[SevenNet-0 (machine-learned potential)] Co3Si3Ge (space group #8) (remark: doubtful: the cell and its end members may not have kept one structure): energy of mixing from Co3Ge4 and Co3Si4 in the C2/m structure = -15.42 meV/atom